We ran AM05 on TiNbO₄ in I4̄m2, no. 119 (+4.5% uniaxial strain along [001]) and found that its magnetic moment is 0.11 μB per atom.
When Sr₂HfTiO₆ in Pmm2, no. 25 is calculated with DFT (PBE) (remark: doubtful), the hole mass (harmonic mean over directions) is 1.349 m_e.
When Ge₂Bi₂Se₂Te₃ in Cm, no. 8 is calculated with DFT (PBEsol), the density is 6.960 g/cm³, the mean distance to the nearest neighbour is 2.763 Å, the lattice constant a is 13.26 Å, the lattice constant b is 5.933 Å, the lattice constant c is 9.402 Å and the β of the conventional cell is 134.6 °.
We ran DFT (PBEsol) on Na₂ScBiSb in P4/nmm, no. 129 (+2.4% biaxial strain in the (001) plane) and found that its volume is 31.3 Å³ per atom.
When InGa₂N₃ in I4̄m2, no. 119 (-1% biaxial strain in the (001) plane) is calculated with GFN1-xTB (tight binding), the volume is 14.1 Å³ per atom.
We ran PET-OMAD-S (machine-learned potential) on Na2PtO2 in Immm (-2.4% biaxial strain in the (001) plane) and found that its energy relative to the unstrained cell is 7.504 meV/atom and its mean in-plane stress, positive in tension is -4.092 GPa.
When rhombohedral WS₂ (+2% uniaxial strain along [0001]) is calculated with DFT-LDA, the electron effective mass is 0.51 electron masses.
We ran DFT (PBEsol) on MnPt2CoB2 in Cm and found that its shortest distance from B to its first shell of neighbours is 1.923 Å and its longest distance from B to its first shell of neighbours is 1.923 Å.